Computed values

| crystal | space group | system | experiment | functional | lattice constant a [Å] | lattice constant c [Å] | density [g/cm³] | mean distance to the nearest neighbour [Å] | shortest distance from C to its first shell of neighbours [Å] | longest distance from C to its first shell of neighbours [Å] |
|---|---|---|---|---|---|---|---|---|---|---|
| hexagonal tungsten monocarbide | P-6m2 | (0001) biaxial strain, ε = +3% | unstrained WC (P-6m2): a = 2.903, c = 2.837 Å, density = 15.6 g/cm³ (ceramic, hot-pressed) | PBE | 3.012 | 2.820 | 14.68 | 2.239 | 2.239 | 2.239 |